Calculated properties

With r2SCAN meta-GGA, we obtain for Zr<sub>3</sub>NiGa<sub>2</sub>Al<sub>3</sub> (space group No. 189) a formation enthalpy of -0.70 eV per atom.
With r²SCAN+D3(BJ), we obtain for Hf<sub>2</sub>PdN (space group No. 63) (remark: doubtful: it includes the strain energy of another functional's geometry) a formation enthalpy of -1.30 eV per atom.
With r²SCAN+D3(BJ)-ATM, we obtain for Cs<sub>2</sub>CdSnTeSe<sub>3</sub> (space group No. 4) (remark: doubtful: it includes the strain energy of another functional's geometry) a formation enthalpy of -0.96 eV per atom.
Calculations on Nd<sub>3</sub>Pt<sub>2</sub>In<sub>3</sub> (space group No. 189) with SevenNet-0 (machine-learned potential) yield a formation enthalpy of -0.87 eV per atom.
With r2SCAN meta-GGA, we obtain for CsAgO<sub>2</sub> (space group No. 63) a formation enthalpy of -0.81 eV per atom.
With HSE06 hybrid DFT, we obtain for TiAg2Al (space group P4/mmm) a formation enthalpy of -0.04 eV per atom.
Calculations on Cs<sub>2</sub>LiScCl<sub>6</sub> (space group No. 225) with r2SCAN meta-GGA yield a formation enthalpy of -2.38 eV per atom.
With DFT (PBEsol), we obtain for FrRb2TaTe4 (space group P-42m) (P222 order with 67% unlike pairs) a formation enthalpy of -0.70 eV per atom.
Calculations on SrMgLa2O5 (space group Immm) with rSCAN yield a formation enthalpy of -3.34 eV per atom.
Calculations on CaAgTe<sub>2</sub> (space group No. 123) with RPA@r²SCAN yield a formation enthalpy of -0.80 eV per atom.
Calculations on Ni<sub>6</sub>Ga<sub>2</sub>Cd (space group No. 12) with r²SCAN+rVV10 (remark: doubtful: it includes the strain energy of another functional's geometry) yield a formation enthalpy of -0.07 eV per atom.
Calculations on AgSn (space group P63/mmc) with r2SCAN meta-GGA yield a formation enthalpy of 0.09 eV per atom.
With rev-vdW-DF2, we obtain for Ir2CoNiSi2 (space group P3m1) (remark: doubtful: it includes the strain energy of another functional's geometry) a formation enthalpy of -0.40 eV per atom.
With DFT (PBEsol), we obtain for IrAgZnGa (space group No. 216) a formation enthalpy of -0.14 eV per atom.
With DFT (PBEsol), we obtain for Nb2P (space group Pnma) a formation enthalpy of -0.89 eV per atom.
Calculations on Cr<sub>2</sub>N (space group No. 136) with r2SCAN meta-GGA yield a formation enthalpy of -0.18 eV per atom. Experiment gives Cr2N (P-31m) a formation enthalpy of -114.22 kJ/mol (298 K).
Calculations on AgCuZnSiSe<sub>4</sub> (space group No. 82) with PBEsol+D3(BJ) (remark: doubtful: it includes the strain energy of another functional's geometry) yield a formation enthalpy of -0.25 eV per atom.
Calculations on Sc<sub>2</sub>CF<sub>2</sub> (space group No. 164) with r²SCAN+rVV10 yield a formation enthalpy of -2.76 eV per atom.
Calculations on SrCuGe3 (space group I4mm) with DFT (PBEsol) yield a formation enthalpy of -0.39 eV per atom.
Calculations on Y<sub>2</sub>Ag<sub>2</sub>ZrTiS<sub>8</sub> (space group No. 12) with HSE06 hybrid DFT yield a formation enthalpy of -1.55 eV per atom.
With r2SCAN meta-GGA, we obtain for NiZrO<sub>3</sub> (space group No. 148) a formation enthalpy of -2.63 eV per atom.
Calculations on Pt<sub>3</sub>AuSb<sub>8</sub> (space group No. 148) with r2SCAN meta-GGA yield a formation enthalpy of -0.41 eV per atom.
With DFT-LDA, we obtain for CaHfS<sub>3</sub> (space group No. 148) (remark: doubtful: it includes the strain energy of another functional's geometry) a formation enthalpy of -1.92 eV per atom.
Calculations on Os<sub>2</sub>PO<sub>5</sub> (space group No. 141) with rSCAN yield a formation enthalpy of -1.10 eV per atom.
Calculations on Zr3Ir2Cu (space group Cmmm) with r2SCAN meta-GGA yield a formation enthalpy of -0.70 eV per atom.
Calculations on Ca<sub>3</sub>Ga (space group No. 123) with r2SCAN meta-GGA yield a formation enthalpy of -0.26 eV per atom.
With MACE-MPA-0 (machine-learned potential), we obtain for ZrTa<sub>3</sub>CrN<sub>5</sub> (space group No. 160) a formation enthalpy of -1.01 eV per atom.
Calculations on Li<sub>2</sub>CdIn (space group No. 216) with DFT-LDA yield a formation enthalpy of -0.37 eV per atom.
Calculations on BaTiRuO<sub>6</sub> (space group No. 163) with DFT (PBEsol) yield a formation enthalpy of -2.18 eV per atom.
Calculations on TiMoSeTe<sub>3</sub> (space group No. 187) with r²SCAN+rVV10 yield a formation enthalpy of -0.61 eV per atom.
Calculations on Au<sub>4</sub>Cu<sub>4</sub>Ge (space group No. 139) with MACE-MPA-0 (machine-learned potential) yield a formation enthalpy of 0.03 eV per atom.
With revTPSS, we obtain for Ca<sub>2</sub>Sn<sub>3</sub>O<sub>8</sub> (space group No. 12) a formation enthalpy of -2.26 eV per atom.